Calculated properties

Calculations on an interstitial hydrogen atom paired with a substitutional phosphorus atom on the copper site in cubic Cu (space group Fm3̄m, #225) (supercell size: 108 sites) with r2SCAN yield a H–P separation in the most stable configuration found of 3.16 Å.